Simulation summary

r²SCAN+rVV10 predicts that the (101) surface of Ba3PdBi2 [Pnma] has a workfunction of 2.26 eV.

r²SCAN, quasi-harmonic to first order gives Ga3In2O12Y3 garnet a mean linear thermal expansion coefficient at 300 K from r2SCAN of 7.2 ppm/K, a linear thermal expansivity α averaged from 300 K to 1000 K using the r2SCAN meta-GGA of 8.5 ppm/K, a r2SCAN Grüneisen parameter γ at 300 K of 1.32 and an isochoric temperature derivative of pressure at 300 K from r2SCAN of 3.40 MPa/K.

r²SCANh gives the praseodymium yttrium iridium oxide PrY17Ir6O36 [P1] a volumetric mass density of 6.87 g/cc and a formation energy with respect to competing phases of 61 meV atom⁻¹.

r²SCAN gives the F interstitial in calcium gadolinium oxide CaGd4O7 [P-1] (remark: may include the filling of a band, with the framework broken) a binding energy Eb of one inserted F atom of 2.06 eV.